Computed values

Crystal & Symmetry & Case & Method & Remark & Result \\
\hline
Ti2Cu3Ru & No. 65 & - & GGA-PBEsol & without LO-TO splitting & top zone-centre optical mode 292 cm-1 \\
hexagonal LiO & P63/mmc & - & GGA-PBEsol & - & m_e* 0.90 m_e \\
Ti8NiCd3 & No. 123 & - & HISS & - & DOS within ~0.4 eV of E_F 0.403 states/eV per atom \\
Cu3Ni & P63/mmc & on the lattice of Cu3Al & r2SCAN meta-GGA & - & mean nearest-neighbour distance 2.561 angstrom; mean distance d_avg of the 12 nearest atoms from the Ni site 2.571 angstrom \\
TaV2 & No. 65 & - & GGA-PBEsol & - & DOS within ~0.2 eV of E_F 1.608 states/eV per atom \\
Ti4GeC2P & No. 187 & - & r2SCAN meta-GGA & - & DOS within ~0.2 eV of E_F 0.379 states/eV per atom \\
C3S8 & No. 2 & under 6 GPa & PET-OMat-S+D3(BJ) (machine-learned potential) & without LO-TO splitting & top zone-centre optical mode 1393 cm-1 \\
InCuTiCl6 & No. 149 & - & DFT-LDA & - & theoretical band gap E_g 0.43 eV \\
Ga4AlP2As3 & No. 44 & - & PET-MAD-S 1.6 (machine-learned potential) & without LO-TO splitting & top zone-centre optical mode 423 cm-1 \\
Ba3Sr3Zn2CdGe3 & Imm2 & - & PET-OMAD-S (machine-learned potential) & without LO-TO splitting & top zone-centre optical mode 122 cm-1 \\
MoSiO2 & P3m1 & - & RPA@r2SCAN & - & E_form -1.20 eV atom⁻¹ \\
Pb3SeOI2 & No. 8 & - & SevenNet-0 (machine-learned potential) & without LO-TO splitting & top zone-centre optical mode 347 cm-1 \\